Simulation summary

TiTa5Ir2 (space group P-4m2) by DFT (r2SCAN) => superconducting gap 0.017 meV, London penetration depth 59 nm, coherence length 3800 nm, Sommerfeld coefficient with phonon enhancement 14 mJ/(K² mol of formula units), states of both spins at Fermi level 0.55 per eV per atom, plasma energy 3.9 eV